DFT results

crystal; space group; case; theory; remark; result
monoclinic MgCdTeS; Cm, #8; -; LDA; -; cell volume per atom 27.8 Å³ per atom
Zn4SnGeO8; F-43m; -; PET-MAD-S 1.6 (machine-learned potential); -; incompressibility 173 GPa
monoclinic Ba2GeTe5; Cm, #8; -; r2SCAN; -; E_form -1.03 eV/atom
tetragonal In5As4Sb; I-4, #82; +3.6% shear strain between [001] and [110]; GFN1-xTB (tight binding); -; lowest q = 0 optical phonon frequency ν_opt (minus sign if imaginary) 23.14 cm⁻¹
rhombohedral PbZn4Se3Te2; R3m, #160; -; r2SCAN; doubtful: the gap is so narrow that the bands may be crossed or inverted; theoretical E_g (direct) 0.415 eV
Sr2ZnO3; Pnma; +2% biaxial strain in the (100) plane; rigid-ion Morse (force field); -; cell volume per atom 15.0 Å³ per atom
tetragonal ScHfGa6; P4/mmm, #123; -; PET-OMat-S (machine-learned potential); -; lowest q = 0 optical phonon frequency ν_opt (minus sign if imaginary) 75.69 cm⁻¹
monoclinic In2AlGaP3As; Cm, #8; -1% biaxial strain in the (010) plane; PBEsol; without LO-TO splitting; ω_max(Γ) 405 cm⁻¹
B2 RuAl; -; +3% shear strain between [001] and [110]; TM; -; "density of states within about 0.2 eV of the Fermi energy 0.787 states/eV per atom; mean Fermi velocity ⟨v_F⟩ 5.569 10⁵ m/s; energy relative to the unstrained structure 5.225 meV/atom; shear stress 4.229 GPa"
monoclinic InGaSe2Te; Cm, #8; -; rVV10; -; cell volume per atom 29.2 Å³ per atom
trigonal Sn3VS7Te; P3m1, #156; on the lattice of Sn3ZrS7Te; rVV10+SOC; -; net magnetic moment μ 0.10 μB/atom
triclinic Hf4Pt4ZnHg3; P-1, #2; -; PBEsol; -; E_form -0.70 eV/atom
orthorhombic MgYScPt2; F222, #22; -; r2SCAN; -; cell volume per atom 20.7 Å³ per atom
rhombohedral Al5AsSb4; R3m, #160; +2% uniaxial strain along [1-100]; r2SCAN; -; lowest q = 0 optical phonon frequency ν_opt (minus sign if imaginary) 40.54 cm⁻¹
monoclinic Ti5Al2; C2/m, #12; at 6 GPa; r2SCAN; -; cell volume per atom 15.8 Å³ per atom
hexagonal TiMoCAs; P-6m2, #187; -; rVV10; -; theoretical bandgap 0.00 eV
B20 PtAl; P213; -; EAM (force field); -; cell volume per atom 15.3 Å³ per atom
rhombohedral In3Al2P3As2; R3m, #160; at 1.5 GPa; LDA; -; cell volume per atom 23.4 Å³ per atom
cubic Ga4Sb3P; P-43m, #215; -; HISS; -; cell volume per atom 26.0 Å³ per atom
trigonal Ta2VC3; P-3m1, #164; -; PBEsol+DMFT; -; theoretical bandgap 0.00 eV
hexagonal Hf2GaC; P63/mmc, #194; -; MACE-MPA-0 (machine-learned potential); -; "Voigt–Reuss–Hill shear modulus 81.26 GPa; isotropic Young's modulus in the Voigt–Reuss–Hill (VRH) scheme 200.9 GPa; elastic modulus C11 258.9 GPa; elastic modulus C12 90.67 GPa; elastic modulus C13 74.73 GPa; elastic modulus C33 170.6 GPa"
tetragonal Nb4Ru3Al; P4/mmm, #123; -; HSE06; -; theoretical bandgap 0.00 eV
trigonal CaZn5O6; P31m, #157; -; rigid-ion Morse (force field); -; "Voigt–Reuss–Hill shear modulus 31.07 GPa; isotropic Young's modulus in the Voigt–Reuss–Hill (VRH) scheme 86.45 GPa; elastic modulus C11 183.1 GPa; elastic modulus C12 125.2 GPa; elastic modulus C13 111.6 GPa; elastic modulus C33 146.8 GPa"
Sc2HfTe4; Cmmm; +2% biaxial strain in the (001) plane; r2SCAN; -; "longest center-to-vertex distance in the Te coordination polyhedron 2.971 angstrom; ε_zz (z normal to the (001) plane) -0.984 %"
hexagonal TiSi2C3; P63mc, #186; +2% uniaxial strain along [0001]; PET-MAD-S 1.6 (machine-learned potential); -; "energy relative to the unstrained structure 5.332 meV/atom; uniaxial normal stress (compression negative) 7.754 GPa"
monoclinic TiNbVN3; Cm, #8; -; r2SCAN; -; average distance from the Ti site to its 6 nearest neighbors 2.148 angstrom
cubic TiV3; Fm-3m, #225; -; OFR2; -; cell volume per atom 13.9 Å³ per atom
BaSrGe2O6; Fm-3m; -; rigid-ion Morse (force field); -; lowest q = 0 optical phonon frequency ν_opt (minus sign if imaginary) 149.8 cm⁻¹
monoclinic Sr4Br3Cl5; Pm, #6; -; PET-OMAD-S+D3(BJ) (machine-learned potential); -; "Voigt–Reuss–Hill shear modulus 10.95 GPa; isotropic Young's modulus in the Voigt–Reuss–Hill (VRH) scheme 28.80 GPa; highest Γ-point phonon frequency of the simulation cell 207.8 cm⁻¹; mixing enthalpy with respect to Pnma SrBr2 and Pnma SrCl2 9.564 meV/atom; Hill-averaged Poisson ratio 0.314; polycrystalline longitudinal elastic wave velocity v_l 3.349 km/s"
orthorhombic InPS3; Cmc21, #36; -; rVV10; -; E_form -0.37 eV/atom
Zr3S2Se4; P-3m1; -2% biaxial strain in the (0001) plane; LDA; -; cell volume per atom 22.3 Å³ per atom
tetragonal MgY2Ag; P4/mmm, #123; -; r2SCAN; -; "(ρλ)_ab 13.27 10⁻¹⁶ Ω m²; ρλ product along [001] 18.17 10⁻¹⁶ Ω m²"